DFT results

1. Zr2NbIn (space group P4/mmm): r²SCAN+rVV10 formation energy -0.20 eV/atom
2. Cd2(AsO4)F (space group No. 15): r2SCAN formation energy -1.67 eV/atom
3. SrSn2F6 (space group No. 63): r²SCAN+rVV10 formation energy -3.01 eV/atom
4. PbZnTe2 (space group P3m1): r²SCAN+rVV10 formation energy -0.44 eV/atom